Computed values

Calculations on a (110) slab of Mo₄Rh₅Zn (P4/mmm) (3.9 Å film) with DFT-r2SCAN yield an electron work function of 4.56 eV.

Calculations on a (11-20) slab of Ni₂AuSn₄ (R-3m) (6.3 Å film) with BEEF-vdW yield an electron work function of 4.53 eV.

Calculations on a (010)-oriented slab of MoPt₂Si₂Ge (about 9 Å thick (on the ordered crystal's own axes)) with DFT-HSE06 yield an electron work function of 4.13 eV.

Calculations on a (11-20) slab of Pt₃NiAl₅ (P3m1) (8.3 Å film) with DFT-r2SCAN yield an electron work function of 4.63 eV.

With TM, we obtain for a (100) slab of YRh₂Sn (I4/mmm) (11.1 Å film) an electron work function of 3.68 eV.

With optPBE-vdW, we obtain for a (010) slab of RhNi₃Si₂ (Pmc2₁) (13.8 Å film) an electron work function of 4.83 eV.

With BEEF-vdW, we obtain for a (110) slab of ZrTi₂Fe₃ (P4/mmm) (6.3 Å film) (remark: doubtful) an electron work function of 4.44 eV.

With DFT-r2SCAN, we obtain for a (110) slab of Sc₄HfRu (P4/mmm) (4.5 Å film) an electron work function of 3.36 eV.

Calculations on a (110) slab of LiCu₂Si (Fm-3m) (8.0 Å film) with DFT-HSE06 yield an electron work function of 4.02 eV.

Calculations on an atomically thin sheet of CrPd₂O₆ with DFT-PBEsol yield an electron work function of 7.01 eV.

With DFT-r2SCAN, we obtain for a (010) slab of Mg₂PdAu₆ (C2/m) (7.9 Å film) an electron work function of 4.43 eV.

Calculations on a (11-20) slab of Ir₂Co₃Ag (P3m1) (5.3 Å film) with DFT-HSE06 yield an electron work function of 4.52 eV.